1. Y₂RuCoSi₂ (space group P-4m2, tetragonal): PBEsol lattice parameter a 4.015 angstrom, length of lattice vector c 6.600 angstrom
2. ordered GeSe₀.₂₅Te₀.₇₅ (space group Cm, monoclinic): r2SCAN lattice parameter a 12.02 angstrom, b lattice parameter 8.233 angstrom, length of lattice vector c 4.371 angstrom
3. Hf₂Zr₂C₃ (space group P-1, triclinic): r2SCAN lattice parameter a 3.314 angstrom, b lattice parameter 5.702 angstrom, length of lattice vector c 5.734 angstrom
4. ordered Cd₀.₄Hg₀.₆Se₀.₆Te₀.₄ (space group Cm, monoclinic), Cl incorporated on the Se sublattice (site 3 of 3), site fraction 1/9: r2SCAN lattice parameter a 7.833 angstrom, b lattice parameter 4.526 angstrom, length of lattice vector c 18.37 angstrom, mean distance between the dopant and its 4 nearest neighbours 3.042 angstrom, volume change per atom 1.540 %
5. Hf₆Zr₂CN₇ (space group Pmmm, orthorhombic): r2SCAN lattice parameter a 4.555 angstrom, b lattice parameter 4.557 angstrom, length of lattice vector c 9.114 angstrom
6. GeSe2 (space group Fdd2): PBEsol lattice parameter a 12.41 angstrom, b lattice parameter 23.57 angstrom, length of lattice vector c 7.100 angstrom, mass density 4.425 g cm⁻³, mean distance to the closest neighbouring atom 2.374 angstrom, mean Ge–neighbor distance (4 nearest neighbors) 2.379 angstrom; vs experiment: GeSe2 (orthorhombic): density 4.345 g/cm³
7. As (arsenic) (space group C2/m, monoclinic): PBEsol (remark: doubtful: the cells may differ in a second way, such as a distortion that only some of them made, so their differences needn't come from the stated change) lattice parameter a 3.798 angstrom, b lattice parameter 3.813 angstrom
8. WRu₃Si₂ (space group P4/mmm, tetragonal): r2SCAN lattice parameter a 2.864 angstrom, length of lattice vector c 9.571 angstrom
9. ordered CaSnAs₀.₅P₀.₅ (space group P4mm, tetragonal): r2SCAN lattice parameter a 4.218 angstrom, length of lattice vector c 8.912 angstrom, mass density 4.434 g cm⁻³, mean distance to the closest neighbouring atom 2.652 angstrom, minimum atomic pair distance r_min 2.473 angstrom
10. Si2CGe (space group Cm): r2SCAN lattice parameter a 5.991 angstrom, b lattice parameter 3.459 angstrom, length of lattice vector c 23.55 angstrom
11. Zr₂ZnC (space group Cmcm, orthorhombic): r2SCAN lattice parameter a 3.312 angstrom, b lattice parameter 17.28 angstrom, length of lattice vector c 4.575 angstrom, mass density 6.591 g cm⁻³, mean distance to the closest neighbouring atom 2.383 angstrom, minimum atomic pair distance r_min 2.276 angstrom
12. CdGaSbS (space group R3m), Pb substituting for Ga, 1 in 7: r2SCAN lattice parameter a 4.293 angstrom, length of lattice vector c 21.04 angstrom, mean distance between the dopant and its 4 nearest neighbours 2.847 angstrom, volume change per atom 3.150 %
13. YLu₂ScO₆ (space group R3, rhombohedral), P incorporated on the O sublattice (site 1 of 2), site fraction 1/24: HSE06 lattice parameter a 5.642 angstrom, length of lattice vector c 14.93 angstrom, mean distance between the dopant and its 4 nearest neighbours 2.567 angstrom, volume change per atom 2.935 %
14. Cd2ZnSe3 (space group P31m): r2SCAN lattice parameter a 7.304 angstrom, length of lattice vector c 6.929 angstrom
15. ordered Hf₃In₀.₇₅Ga₀.₂₅ (space group P4/mmm, tetragonal), Ti incorporated on the Hf sublattice (site 1 of 5), site fraction 1/24: r2SCAN lattice parameter a 4.377 angstrom, length of lattice vector c 17.47 angstrom, mean distance between the dopant and its 12 nearest neighbours 3.085 angstrom, volume change per atom -0.653 %
16. BaCu₂Te₂ (space group Pnma, orthorhombic), As incorporated on the Te sublattice (site 1 of 2), site fraction 1/16: r2SCAN lattice parameter a 10.13 angstrom, b lattice parameter 4.426 angstrom, length of lattice vector c 11.41 angstrom, mean distance between the dopant and its 4 nearest neighbours 2.405 angstrom, volume change per atom -1.096 %
17. Ti3Mo2Al2C3 (space group R3m): r2SCAN lattice parameter a 3.037 angstrom, length of lattice vector c 48.07 angstrom
18. MgRhPtAl (space group F-43m, cubic), Fe incorporated on the Rh sublattice, site fraction 1/8: r2SCAN lattice parameter a 6.084 angstrom, mean distance between the dopant and its 8 nearest neighbours 2.605 angstrom, volume change per atom -0.702 %
19. In3Al3P5As (space group P1), Pb substituting for In (site 2 of 3), 1 in 6: r2SCAN lattice parameter a 4.046 angstrom, b lattice parameter 7.071 angstrom, length of lattice vector c 10.74 angstrom, mean distance between the dopant and its 4 nearest neighbours 2.699 angstrom, volume change per atom 1.499 %
20. ScGa₃Al₃N₇ (space group Cm, monoclinic), S incorporated on the N sublattice (site 3 of 7), site fraction 1/21: HSE06 lattice parameter a 10.63 angstrom, b lattice parameter 3.205 angstrom, length of lattice vector c 9.646 angstrom, mean distance between the dopant and its 4 nearest neighbours 2.273 angstrom, volume change per atom 3.043 %
21. Ca₂La₂Ir (space group P2/m, monoclinic): r2SCAN lattice parameter a 5.610 angstrom, b lattice parameter 5.610 angstrom, length of lattice vector c 5.885 angstrom
22. AgAuTe (space group C2/m), Ca substituting for Ag, 1 in 8: PBEsol lattice parameter a 7.423 angstrom, b lattice parameter 5.764 angstrom, length of lattice vector c 6.615 angstrom, mean distance between the dopant and its 8 nearest neighbours 3.134 angstrom, volume change per atom 0.806 %
23. Ba₄ZnIn₂ (space group I4/mmm, tetragonal), Ga incorporated on the In sublattice, site fraction 1/8: r2SCAN lattice parameter a 8.445 angstrom, length of lattice vector c 8.217 angstrom, mean distance between the dopant and its 8 nearest neighbours 3.562 angstrom, volume change per atom -1.159 %
24. Pb₃O₄ (trilead tetraoxide) (space group Pbam, orthorhombic), Ni incorporated on the Pb sublattice (site 1 of 2), site fraction 1/12: r2SCAN lattice parameter a 6.914 angstrom, b lattice parameter 9.776 angstrom, length of lattice vector c 3.360 angstrom, mean distance between the dopant and its 6 nearest neighbours 1.937 angstrom, volume change per atom -4.847 %